Within MS0, a two-dimensional structure of Mg1 O6 Sn4 Zn1 in Cm (1 monolayer) (remark: doubtful: it includes the strain energy of another functional's geometry) is found to have a ΔE_f of -1.4 eV per atom.
Within HISS, a two-dimensional structure of I3 La1 in Cmcm (1 monolayer) is found to have an electron affinity (EA) of 3.6 eV.